Computed values

With TPSS, we obtain for Ba2CaAlGaP4 [Cm] (remark: doubtful: it includes the strain energy of another functional's geometry) an excess enthalpy over a mechanical mixture of C2/m Ba2CaAl2P4 and C2/m Ba2CaGa2P4 of 0.491 meV per atom.